{"compound": "TiSi", "space_group": "Pnma", "system": "Co on Ti's site", "method": "r²SCAN + defect scattering theory", "remark": "not checked against measurements; only the initial slope, as a whole at.% may add far less; it's magnetic in only some functionals", "direction-averaged residual resistivity per atomic percent in the dilute limit [μΩ cm per at.%]": 133, "residual resistivity increase per at.% of defects along [100], dilute limit [μΩ cm per at.%]": 135, "specific residual resistivity along the b axis (dilute limit) [μΩ cm per at.%]": 126, "c-axis residual resistivity per atomic percent in the dilute limit [μΩ cm per at.%]": 138}
{"compound": "AlMe2Cl adsorbed on α-cristobalite SiO2(101) with 2.4 OSiMe3 and 2.4 OH per nm²", "system": "coverage 0.61 per nm², intact", "method": "RPBE-D3//r²SCAN+rVV10", "remark": "not checked against measurements; distant slab atoms move, so it may depend on the cell's size; one of several forms of this termination", "adsorption energy referenced to half a gas-phase [AlMe2Cl]2 molecule [eV]": -0.28}